First-principles data

Q: What does PBEsol on r2SCAN+rVV10 geometries give for a shorted capacitor of polar (Pca21) HfO2 (001) between Ti-ended TiN(111) electrodes (8 cation planes thick, rock-salt TiN strained to fit the film, abrupt single-domain model, polarization counted from cubic fluorite, with 1/2 F added for each outermost cation at its top interface, polarized toward the top interface) (remark: the same calculation in HSE06 missed its lab check)?
A: The electron barrier Φ_e at the interface with negative bound polarization charge is 0.89 eV, the φ_Bn at the interface where P points from the film into the electrode is 0.66 eV, the hole barrier height for polarization directed away from the interface is 3.49 eV and the p-type Schottky barrier with polarisation pointing towards the interface is 3.71 eV.